Compound & Symmetry & Method & Remark & Result \\
\hline
InGaN₂ & No. 115 & PBE & without LO-TO splitting & top zone-centre optical mode 588 cm^-1 \\
Nb₂W₃S₅Se₅ & No. 8 & PET-OMAD-S (machine-learned potential) & doubtful: it includes the strain energy of another functional's geometry & heat of formation -0.9 eV/atom \\